DFT results

| Crystal | System | Method | Remark | Segregation energy from the same sort of site in bulk TiSi2 (negative if bound) (most stable site) [eV] |
|---|---|---|---|---|
| interstitial B at the (101) twin boundary of C54-TiSi2 | 1.24 solute atoms per nm², with a the shortest axis and c the longest | RPBE | not checked against measurements; the solute's site lies off the boundary plane | 0.18 |